DFT results

α-AlF3(01-12) at its fivefold site, ligand transfer F* + BCl3 → Cl* + BFCl2, which hands Cl to a top Al atom (originally bonded to 5 F; already with 1 Cl in place of as many F), 1.92 nm² cell by RPBE//r2SCAN+rVV10 (remark: not checked against measurements; other bonds change too; the ligand ends on another atom) -> reaction energy from the most strongly bound state found to the separated products -0.01 eV
RuSi (ruthenium silicide) (space group Pm-3m), Ta_Ru by r2SCAN (remark: not checked against measurements) -> defect formation energy of dissolved Ta, chemical potentials fixed by bulk Ta and bulk Ru 1.97 eV